formula; case; functional; remark; short lattice constant of the pseudocubic cell [Å]; middle pseudocubic lattice parameter [Å]; largest of the three pseudocubic cell lengths [Å]
antipolar Pbca-Hf0.5Zr0.5O2 with 12.5% of the host cations replaced by titanium; lattice-matched to the polar phase's (001) plane under -2% biaxial strain, own minimum-energy orientation, cation disorder from a single Hf14Zr14Ti4O64 SQS; r2SCAN; not checked against measurements; 4.909; 5.161; 5.212
antipolar orthorhombic (Pbca) HfO2 with Al on 6.25% of the cation sites and Ta on 6.25% of the cation sites; clamped to the polar phase's (001) plane at 0% biaxial strain, in its own lowest orientation, one quasi-random Hf28Al2Ta2O64 cell; PBEsol; not checked against measurements; 4.981; 5.001; 5.230
Mg/Ta-codoped ZrO2 in the antipolar Pbca phase, 6.25 cation% Mg and 12.5 cation% Ta; σ = 0, single SQS configuration, Zr26Ta4Mg2O64; r²SCAN+rVV10; not checked against measurements; 5.004; 5.059; 5.230
Gd-doped orthorhombic Pbcn Hf0.75Zr0.25O2 with 6.25% of cation sites doped and charge-compensating O vacancies on 1.56% of O sites; σ = 0, single SQS configuration, Hf23Zr7Gd2O63; PBEsol; not checked against measurements; 4.973; 5.213; 5.697
antipolar Pbca HfO2 co-doped with 6.25% La on the cation sublattice and 3.12% H on the anion sublattice; σ = 0, single SQS configuration, Hf30La2O62H2; PBEsol; not checked against measurements; 5.024; 5.082; 5.239
antipolar Pbca-HfO2 with 6.25% of the host cations replaced by tin; lattice-matched to the polar phase's (001) plane under 0% biaxial strain, own minimum-energy orientation, cation disorder from a single Hf30Sn2O64 SQS; r²SCAN+rVV10; not checked against measurements; 4.995; 5.015; 5.235
P21/c HfO2 with 6.25% of the cations replaced by Sr and 12.5% by Ta; σ = 0, single SQS configuration, Hf26Ta4Sr2O64; PBEsol; not checked against measurements; 5.120; 5.192; 5.275
Pbca-ZrO2 (antipolar orthorhombic polymorph); ε_xx = ε_yy = -2% referred to the polar phase's (101) plane, this phase's own lowest-energy orientation; LDA; not checked against measurements; 4.916; 5.014; 5.205
vacancy-compensated La-doped Pca2₁ HfO2, La on 6.25% of cation sites and vacancies on 1.56% of O sites; lattice-matched to the polar phase's (001) plane under +2% biaxial strain, own minimum-energy orientation, cation disorder from a single Hf30La2O63 SQS; r2SCAN; not checked against measurements; 5.009; 5.158; 5.387
polar orthorhombic (Pca21) Hf0.5Zr0.5O2 with Ba on 3.12% of the cation sites and compensating vacancies on 1.56% of the O sites; clamped to the polar phase's (001) plane at -1% biaxial strain, in its own lowest orientation, one quasi-random Zr16Hf15BaO63 cell; r²SCAN+rVV10; not checked against measurements; 4.992; 5.123; 5.219
tetragonal ZrO2:Ba,Nb (P42/nmc, 6.25% Ba and 12.5% Nb relative to all cations); σ = 0, single SQS configuration, Zr26Nb4Ba2O64; r2SCAN; "not checked against measurements; the tetragonal cell is distorted, and is tetragonal only on average"; 5.144; 5.162; 5.371
Sc/W-codoped HfO2 in the antipolar Pbca phase, 6.25 cation% Sc and 3.12 cation% W; σ = 0, single SQS configuration, Hf29Sc2WO64; r²SCAN+rVV10; not checked against measurements; 4.982; 5.042; 5.212
La-doped, O-deficient tetragonal Hf0.75Zr0.25O2 (P42/nmc) with La on 6.25% of cation sites and compensating vacancies on 1.56% of O sites; σ = 0, single SQS configuration, Hf23Zr7La2O63; r²SCAN+rVV10; "not checked against measurements; the tetragonal cell is distorted, and is tetragonal only on average"; 5.108; 5.109; 5.193
vacancy-compensated Gd-doped Pca2₁ ZrO2, Gd on 12.5% of cation sites and vacancies on 3.12% of O sites; lattice-matched to the polar phase's (111) plane under 0% biaxial strain, own minimum-energy orientation, cation disorder from a single Zr28Gd4O62 SQS; PBEsol; not checked against measurements; 5.104; 5.160; 5.274
vacancy-compensated La-doped Pca2₁ ZrO2, La on 6.25% of cation sites and vacancies on 1.56% of O sites; lattice-matched to the polar phase's (111) plane under 0% biaxial strain, own minimum-energy orientation, cation disorder from a single Zr30La2O63 SQS; LDA; not checked against measurements; 5.042; 5.082; 5.235
Al/F co-doped o-Hf0.5Zr0.5O2 (nonpolar Pbcn, Al on 6.25% of cation sites, F on 3.12% of anion sites); σ = 0, single SQS configuration, Hf15Zr15Al2O62F2; PBEsol; not checked against measurements; 4.923; 5.167; 5.654
monoclinic P21/c HfO2 with 3.12% Sr substitution on the cation sublattice and, on the O sublattice, 1.56% charge-compensating plus 1.56% uncompensated vacancies; σ = 0, single SQS configuration, Hf31SrO62; HSE06; not checked against measurements; 5.132; 5.187; 5.303
tetragonal ZrO2:Ca,Mo (P42/nmc, 6.25% Ca and 6.25% Mo relative to all cations); σ = 0, single SQS configuration, Zr28Ca2Mo2O64; HSE06; "not checked against measurements; the tetragonal cell is distorted, and is tetragonal only on average"; 5.095; 5.128; 5.202
Lu-doped, O-deficient tetragonal HfO2 (P42/nmc) with Lu on 6.25% of cation sites and compensating vacancies on 1.56% of O sites; lattice-matched to the polar phase's (001) plane under +2% biaxial strain, own minimum-energy orientation, cation disorder from a single Hf30Lu2O63 SQS; LDA; "not checked against measurements; the tetragonal cell is distorted, and is tetragonal only on average"; 5.019; 5.087; 5.292
vacancy-compensated Ga-doped Pca2₁ ZrO2, Ga on 6.25% of cation sites and vacancies on 1.56% of O sites; lattice-matched to the polar phase's (111) plane under +2% biaxial strain, own minimum-energy orientation, cation disorder from a single Zr30Ga2O63 SQS; r2SCAN; not checked against measurements; 5.098; 5.111; 5.325
antipolar orthorhombic (Pbca) Hf0.5Zr0.5O2 with N on 1.56% of the anion sites and F on 1.56% of the anion sites; σ = 0, single SQS configuration, Hf16Zr16O62NF; r2SCAN; not checked against measurements; 5.031; 5.089; 5.249
vacancy-compensated Ca-doped Pca2₁ HfO2, Ca on 6.25% of cation sites and vacancies on 3.12% of O sites; lattice-matched to the polar phase's (001) plane under -2% biaxial strain, own minimum-energy orientation, cation disorder from a single Hf30Ca2O62 SQS; PBEsol; not checked against measurements; 4.921; 5.133; 5.265
vacancy-compensated Al-doped Pca2₁ Hf0.5Zr0.5O2, Al on 12.5% of cation sites and vacancies on 3.12% of O sites; lattice-matched to the polar phase's (001) plane under -2% biaxial strain, own minimum-energy orientation, cation disorder from a single Hf14Zr14Al4O62 SQS; PBEsol; not checked against measurements; 4.895; 5.113; 5.215
antipolar orthorhombic (Pbca) ZrO2 with Zn on 3.12% of the cation sites and compensating vacancies on 1.56% of the O sites; clamped to the polar phase's (001) plane at -2% biaxial strain, in its own lowest orientation, one quasi-random Zr31ZnO63 cell; r²SCAN+rVV10; not checked against measurements; 4.957; 5.158; 5.262
carbon-substituted ZrO2 in the antipolar orthorhombic Pbca structure (1.56% of anion sites substituted, compensating vacancies on 1.56% of oxygen sites); no external stress, supercell composition Zr32CO62; r2SCAN; not checked against measurements; 5.053; 5.121; 5.271
Si/Ce-codoped ZrO2 in the antipolar Pbca phase, 3.12 cation% Si and 3.12 cation% Ce; σ = 0, single SQS configuration, Zr30SiCeO64; LDA; not checked against measurements; 4.990; 5.041; 5.202
Hf0.5Zr0.5O2 in the tetragonal P42/nmc phase with Se at an anion-site fraction of 1.56%; σ = 0, single SQS configuration, Hf16Zr16O63Se; r²SCAN+rVV10; "not checked against measurements; the tetragonal cell is distorted, and is tetragonal only on average"; 5.099; 5.112; 5.246
tetragonal HfO2:Y,P (P42/nmc, 6.25% Y and 6.25% P relative to all cations); σ = 0, single SQS configuration, Hf28Y2P2O64; HSE06; "not checked against measurements; the tetragonal cell is distorted, and is tetragonal only on average"; 5.075; 5.108; 5.186
tetragonal (P42/nmc) HfO2 doped with Sr on 3.12% of the cation sites, with compensating vacancies on 1.56% and uncompensated vacancies on 3.12% of the O sites; σ = 0, single SQS configuration, Hf31SrO61; r²SCAN+rVV10; "not checked against measurements; the tetragonal cell is distorted, and is tetragonal only on average"; 5.072; 5.081; 5.140
tetragonal Hf0.5Zr0.5O2:Ge,Ce (P42/nmc, 6.25% Ge and 6.25% Ce relative to all cations); σ = 0, single SQS configuration, Hf14Zr14Ge2Ce2O64; r²SCAN+rVV10; not checked against measurements; 5.083; 5.115; 5.133
antipolar o-HfO2 (Pbca) with 12.5% Ho cation substitution compensated by 3.12% vacancies on the O sublattice; σ = 0, single SQS configuration, Hf28Ho4O62; LDA; not checked against measurements; 4.997; 5.060; 5.195
P21/c monoclinic phase of Hf0.75Zr0.25O2 with Ti dopants occupying 6.25% of cation sites; σ = 0, single SQS configuration, Hf23Zr7Ti2O64; LDA; not checked against measurements; 5.042; 5.130; 5.214